Crystal, Space group, Functional, Heat of formation [eV atom⁻¹]
Cs₂GeP₄O₁₃, "P-1, #2", DFT (r2SCAN), -2.33
MgLi₆H₈, "Fm-3m, #225", DFT (r2SCAN), -0.41
Rh₅Fe₂Ge, "Pbam, #55", DFT (r2SCAN), -0.30
CuTi₃, "P4/mmm, #123", DFT (r2SCAN), -0.05
ordered Cs₀.₇₅K₀.₂₅H, "Cmmm, #65", r2SCAN+rVV10, -0.28
IrMgGe, "P-62m, #189", DFT (r2SCAN), -0.47
GaCuNi₂, "Fm-3m, #225", DFT (r2SCAN), -0.24
EuCo3O6, C2/m, r2SCAN+U, -1.72
KTlMoCl6, P-31c, r2SCAN+U+rVV10, -1.35
GaFe₂Mg₃, "Fd-3m, #227", DFT (r2SCAN), -0.04
CaEuPBr, R3m, r2SCAN+rVV10, -1.81
TlHg2PdBr8, P-1, r2SCAN+rVV10, -0.48
Ir₂Ni₅V₂, "P-1, #2", DFT (r2SCAN), -0.21
Bi₂Pt₂Ba, "P2₁/m, #11", r2SCAN+rVV10, -0.69
Pd₅ScGe, "P4/mmm, #123", DFT (r2SCAN), -0.75
Mn₁₂Ta, "Fmm2, #42", DFT (r2SCAN), 0.12
IrRh₄Ni₃, "C2/m, #12", DFT (r2SCAN), 0.03
K₂GeTe₃O₁₂, "R-3m, #166", DFT (r2SCAN), -1.42
Sn₃Sc₂, "Fdd2, #43", DFT (r2SCAN), -0.48
Mn₂CuAc₃O₉, "P-3m1, #164", r2SCAN+U, -2.81
LuOHSe, "P2₁/m, #11", DFT (r2SCAN), -2.12
FeCo₃S₈, "R-3, #148", DFT (r2SCAN), -0.46
BiPb₂LiO₄, "Pmmn, #59", r2SCAN+rVV10, -1.38
Ga₂IrBa, "P6₃/mmc, #194", DFT (r2SCAN), -0.58
Sc₄AsP₂, "Cmcm, #63", DFT (r2SCAN), -1.44
NiTc2O8, C2/m, r2SCAN+U+rVV10, -1.34
RuCa₂O₄, "Cmce, #64", DFT (r2SCAN), -2.37
RhZrMg₂, "P4mm, #99", DFT (r2SCAN), -0.38
Zn₉Ni₄, "I-43m, #217", DFT (r2SCAN), -0.15
Ho₂SmTl₃S₆, "C2/m, #12", r2SCAN+rVV10, -1.73
Al₅Zn₇Ca, "Imm2, #44", DFT (r2SCAN), -0.09
Sc₆As₂P₃Te, "C2/m, #12", DFT (r2SCAN), -1.62